First-principles data

Sc single atom on pristine 1T-phase HfS$_{2}$ monolayer, free-standing, adatom at its binding site by r²SCAN+rVV10 -> Bader charge of Sc 1.61 e, shortest Sc-S distance 2.39 Å, shortest Sc-Hf distance 3.38 Å
cubic scandium(III) oxide, F-N pair ($\mathrm{F_{O}}$–$\mathrm{N_{O}}$), charge 0, atom: Sc with 1 N at 2.03 Å, 4 O at 2.03 to 2.21 Å and 1 F at 2.33 Å, 2.0 Å from the defect by DFT-r2SCAN -> Bader charge of Sc (ground state) 2.02 e, change in the Bader charge of Sc (from the perfect crystal) -0.05 e